First-principles data

formula, system, method, remark, result
diamond cubic elemental silicon, "copper on a lattice site, charge 0, spin 1/2, about Cs symmetry, nucleus: Cu with 4 Si at 2.28 to 2.37 Å, part of the defect, 2.37 Å from the atom with the most spin", r²SCAN on HSE06 geometries, not the lowest state that a search found; not HSE06's ground state; may be spin-contaminated; sensitive to the k-mesh, net spin on the atom (in its Voronoi cell) 0.171 electrons
the gas-phase reaction Nb(N(CH3)2)5 → Nb(CH3NCH2)(N(CH3)2)3 + HN(CH3)2, -, transition-state theory on PBE0-D3(BJ) with Lindemann falloff, the same calculation in ωB97M-V missed its lab check on main-group rates, "log10 of the rate constant in s⁻¹ (300 °C, in 100 Pa of N2) 2.7"
MoF(ads) on Si-terminated t-MoSi2(112) (F precoverage = 12.1 nm⁻²), slab cell with a surface area of 1.24 nm², r²SCAN+rVV10//rev-vdW-DF2, the same calculation in rev-vdW-DF2 missed its lab check on clean surfaces; the surface itself rearranges; may include a further rebuilding of the surface, "formation energy (against Mo(s), HF(g) and H2(g)) -0.44 eV"
NHNH(a) → 2 NH(a) over Ru(0001), -, rev-vdW-DF2, this method missed its lab check, activation barrier from the adsorbed reactant 0.68 eV; energy of the transition state relative to the gas-phase reactant -1.94 eV
beta-trisilicon tetranitride, indium atom occupying a silicon lattice site, hybrid DFT (HSE06), this charge state isn't settled, "distance from the In atom to its nearest neighbour, N (charge +1) 1.98 Å; displacement of the In atom from the lattice site (charge +1) 0.11 Å"
gas-phase reaction Ga(NMe2)3 + H2S → Ga(NMe2)2(SH) + HNMe2, -, PBE0-D3(BJ), -, magnitude of the transition state's imaginary frequency 321 cm-1; S-H distance in the transition state (breaking bond) 1.467 Å; Ga-N distance in the transition state (breaking bond) 1.907 Å; N-H distance in the transition state (forming bond) 1.614 Å; Ga-S distance in the transition state (forming bond) 2.757 Å
low-density amorphous InGaZnO4 (5.53 g/cm³), "O atom (bonded to 2 Ga; 3.32 Å from the defect) at interstitial H (charge -1; as a hydroxyl; nearest metals Zn at 2.4 Å, Zn at 2.6 Å, In at 2.8 Å, Zn at 3.2 Å and In at 3.3 Å)", LAK on r²SCAN geometries, "such values missed their lab check; a learned potential made the glass; metals trap two of the electrons, and in HSE06 such forms are almost never as stable as charge +1; the sign means little, as η is near 1", quadrupole coupling C_Q of ¹⁷O 4.71 MHz
isolated system of one neutral calcium atom and one neutral palladium atom, "lowest electronic state found, relative to the separated-atom limit", scalar-relativistic MP2, not checked against measurements, interaction energy (0.7 Å apart) 538.2 eV; interaction energy (0.8 Å apart) 311.3 eV; interaction energy (0.9 Å apart) 185.9 eV; interaction energy (1 Å apart) 114.5 eV; interaction energy (1.1 Å apart) 71.62 eV; interaction energy (1.2 Å apart) 44.64 eV